Within r2SCAN+rVV10, a Mg-for-Li substitution in layered RhLiO2 (R-3m) (1 of 13 replaced) is found to have a largest spin moment on one atom of 0.090 μB.
Within DFT-LDA, Ge4TeSe3 (Pm-3m) (remark: doubtful: the cell and its end members may not have kept one structure) is found to have an energy of mixing from GeTe and GeSe in the Fm-3m structure of 24.99 meV/atom.
A neutral Ti-on-Hf antisite in TiHfS2Se2 (C2/m) (36-atom supercell) was studied in r2SCAN+D3(BJ), where its calculated gap between filled and empty levels equals 0.176 eV.
Ti4CSb2(001) (I4/mmm) (14.0 Å thick film) was studied in GGA-PBEsol, where its surface energy equals 0.81 J/m2.
LaLi2NaP2 (P-3m1) was studied in HISS, where its calculated band gap equals 1.42 eV.
The (11-20) surface of CaMgAu4In2 (R-3m) (11.9 Å film) was studied in HSE, where its density of states within about 0.2 eV of the Fermi level equals 0.279 states/eV per atom.
Within r2SCAN+rVV10, a neutral P vacancy (site 4 of 4) in P (Amm2) (24-atom cell) is found to have a net spin moment of the cell of 1 μB and a largest spin moment on one atom of 0.290 μB.
Within GGA-PBEsol, a neutral W-site vacancy (next to 8 Mo) in Mo4W3 (I4/mmm) (35-atom cell, W-rich growth conditions) is found to have a formation energy of 3.14 eV.
TiWO4 (Pmc21) was studied in r²SCAN, where its formation energy equals -2.43 eV/atom.
Within PET-MAD-S 1.6 (machine-learned potential), a neutral Mg-on-Pt antisite (site 5 of 5) in Pt12ScMg3 (P4/mmm) (32-atom simulation cell, with respect to the elemental phases) is found to have a formation energy of -1.07 eV.
Within GGA-PBEsol, a (001) film of Ir2In5 (about 11 Å thick, with Zn for the outermost In) is found to have a density of states within about 0.2 eV of the Fermi level of 0.339 states/eV per atom.
A Sn-for-As substitution (site 4 of 5) in Ga4B2As5Sb (P3m1) (20% Sn substitution) was studied in r²SCAN, where its lattice constant a equals 3.865 Å, its lattice constant c equals 19.83 Å, its mean distance from the doped site to its 4 nearest neighbours equals 2.623 Å and its change in volume per atom equals 3.460 %.
Within GGA-PBEsol, CuTaGe (Pnma) is found to have a density of states within about 0.4 eV of the Fermi level of 0.244 states/eV per atom.
A Pt-for-Co substitution (next to 12 Co) in Co21B6Ge2 (Fm-3m) (1 of 21 replaced) was studied in WC, where its density of states within about 0.4 eV of the Fermi level equals 1.132 states/eV per atom, its spin polarisation near the Fermi level equals -25.55 %, its net spin moment of the cell equals 15.24 μB and its largest spin moment on one atom equals 1.057 μB.
The (10-10) surface of Y3CBi (P63/mmc) (17.5 Å film) was studied in r2SCAN+SOC, where its calculated band gap equals 0.00 eV.
AlGaIrCa(11-20) (R3m) (17.1 Å thick film) was studied in vdW-DF-cx, where its density of states within about 0.2 eV of the Fermi level equals 0.535 states/eV per atom.
Within r2SCAN0, a neutral Cs interstitial in HfCu3Cs2F12 (R-3m) (36-atom supercell) (remark: not the ground state; doubtful) is found to have a calculated widest gap near the Fermi level of 3.760 eV.
Within GGA-PBEsol, Co4Ir3 (Imm2) (remark: not the ground state) is found to have a volume of 12.0 Å³/atom.
Within GGA-PBEsol, a neutral Sr-on-Li antisite in Nb4SrLi3O12 (Im-3) (40-atom supercell) is found to have a density of states within about 0.4 eV of the Fermi level of 0.175 states/eV per atom.
Within r²SCAN, Zr4NO (I41md) is found to have a density of states within about 0.4 eV of the Fermi level of 0.441 states/eV per atom.
W2VSi6(001) (C222) (19.3 Å thick film) was studied in LDA (VWN) (remark: doubtful: it includes the strain energy of another functional's geometry), where its surface energy equals 2.47 J/m2.
A neutral Sr interstitial in Sr2CaAg2Al7 (C2/m) (36-atom cell) was studied in vdW-DF-cx, where its density of states within about 0.4 eV of the Fermi level equals 0.396 states/eV per atom.
Within GGA-PBEsol, the (11-20) surface of YHfP2 (R-3m) (5.7 Å film) is found to have a surface energy of 1.74 J/m2.
A Sn-for-Si substitution (site 2 of 5) in Ge9Si5 (Cm) (1 of 15 replaced) was studied in optB88-vdW (remark: doubtful: it includes the strain energy of another functional's geometry), where its substitution energy equals 0.21 eV.